Simulation summary

Within DFT (r2SCAN), Sc3Pd2CuAl3 in P-62m is found to have an absorption of a small sphere in water (400 to 700 nm) of 17 μm²/μm³ and an absorption of a small sphere in water (700 to 1350 nm) of 4.7 μm²/μm³. Within DFT (r2SCAN), Lu5Ru2O12 in C2/m is found to have a mean Bader charge (Lu) of 2.22 e, a mean Bader charge (Ru) of 1.90 e and a mean Bader charge (O) of -1.24 e. Within r2SCAN+U+rVV10, KAg2CrCl6 in #146 is found to have an other spins edge below the valence band top of 0.03 eV and an other spins edge above the conduction band bottom of 1.21 eV. Within r2SCAN+rVV10, SrSn2Te4 in #63 is found to have a sunlight absorbed by an opaque piece of 51 %, a daylight through a 10 nm film of 27 %, a width of hyperbolic range of 0.00 eV and a mean interband ε2 from 800 to 2500 nm of 26. Y2Ir3AuGe4 in P-4m2 was studied in DFT (r2SCAN), where its volume equals 18.2 Å³/atom. Within DFT (r2SCAN), Zr10Zn3Bi3 in P-62m is found to have a plasma frequency of 2.14 eV, a rms Fermi velocity of 3.52 ×10⁵ m/s, a resistivity times mean free path of 40.6 ×10⁻¹⁶ Ω m², a lowest plasma frequency of 1.42 eV, a highest plasma frequency of 3.11 eV and a resistivity times mean free path along best axis of 22.2 ×10⁻¹⁶ Ω m². CaPtSbO6 in #163 was studied in DFT (r2SCAN), where its site moments (Pt) equals 0.28 μB and its site moments (O) equals 0.10 μB. Within DFT (r2SCAN), Ba2BiInO6 in #225 is found to have an elastic constant (C11) of 247 GPa, an elastic constant (C12) of 73.6 GPa and an elastic constant (C44) of 75.8 GPa. CoIn2Se4 in #121 was studied in r2SCAN+rVV10, where its mean spins with what they induce (Co) equals 3 μB. L12 MnNi3 in Pm-3m was studied in DFT (r2SCAN), where its shear modulus equals 100 GPa, its Young's modulus equals 256 GPa, its Poisson ratio equals 0.28, its density equals 8.59 g/cm³, its hydrostatic bulk modulus equals 190 GPa and its universal anisotropy index equals 1.2. ScMg2Pd5 in #139 was studied in DFT (r2SCAN), where its bulk modulus equals 129 GPa. Mg4SiTe6 in Cc was studied in r2SCAN+rVV10, where its field gradient Vzz (Si) equals -0.54 ×10²¹ V/m² and its field gradient's asymmetry (Si) equals 0.62. Within DFT (r2SCAN), MgTiCo2 in P4/mmm is found to have a shear modulus of 76.3 GPa, a Young's modulus of 185 GPa, a Poisson ratio of 0.21, a density of 5.82 g/cm³, a hydrostatic bulk modulus of 106 GPa and a universal anisotropy index of 0.12. CaGeI4 in #12 was studied in r2SCAN+rVV10 shifted to the HSE06 gap, where its onset of direct absorption at 1 per μm equals 3.23 eV, its calculated onset above band gap equals 0.20 eV, its onset of direct absorption at 10 per μm equals 3.59 eV, its direct absorption at 589 nm equals 0.00 per μm and its efficiency of an ideal solar cell 0.5 μm thick by direct absorption equals 2.5 %. BaHfSeS2 in P4/mmm was studied in r2SCAN+rVV10, where its quadrupole coupling size (Hf) equals 1029 MHz, its highest NQR line (Hf) equals 221 MHz, its field gradient Vzz (Se) equals 4.82 ×10²¹ V/m², its field gradient's asymmetry (Se) equals 0.00, its field gradient Vzz (S) equals -1.35 ×10²¹ V/m² and its field gradient's asymmetry (S) equals 0.37. K2H7P3O9 in #2 was studied in DFT (r2SCAN), where its bulk over shear modulus equals 2.23, its longitudinal sound speed equals 3.87 km/s, its transverse sound speed equals 2.05 km/s, its mean sound speed equals 2.29 km/s, its Debye temperature equals 294 K and its minimum lattice thermal conductivity equals 0.82 W/(m K). Within r2SCAN+rVV10, C20H42S2 in #2 is found to have a formation energy of -0.17 eV/atom. CaLa3Co2O8 in Cm was studied in r2SCAN+U, where its elastic constant (C46) equals 1.7 GPa. Within DFT (r2SCAN), ScAu in #11 is found to have an elastic constant (C46) of -2.3 GPa. Within DFT (r2SCAN), Ag3Cu2PuO6 in #12 is found to have a formation energy of -1.18 eV/atom. Within DFT (r2SCAN), MgW2Rh9 in P4/mmm is found to have an absorption of a small sphere in water (400 to 700 nm) of 6.6 μm²/μm³ and an absorption of a small sphere in water (700 to 1350 nm) of 2.6 μm²/μm³. Y2Au4Zn3In in P-4m2 was studied in DFT (r2SCAN), where its interband ε2 (0.5 eV) equals 106, its interband ε2 (0.75 eV) equals 54, its interband ε2 (1 eV) equals 26, its interband ε2 (1.25 eV) equals 22, its interband ε2 (1.5 eV) equals 17 and its interband ε2 (2 eV) equals 6.9. Within DFT (r2SCAN), K3Pd2O4 in #63 is found to have an electrons per atom (filled shells, K 3p) of 5.9, a band centre from the Fermi level (filled shells, K 3p) of -13.29 eV, an electrons per atom (filled shells, Pd 4d) of 8.4, a band centre from the Fermi level (filled shells, Pd 4d) of -2.79 eV, an electrons per atom (filled shells, O 2p) of 5.0 and a band centre from the Fermi level (filled shells, O 2p) of -3.02 eV. Within DFT (r2SCAN), TiTaNi in Fddd is found to have a quadrupole coupling size (Ta) of 1646 MHz, a highest NQR line (Ta) of 333 MHz, a field gradient Vzz (Ni) of -3.49 ×10²¹ V/m², a field gradient's asymmetry (Ni) of 0.84, a quadrupole coupling size (Ni) of 13.7 MHz and a highest NQR line (Ni) of 7.59 MHz.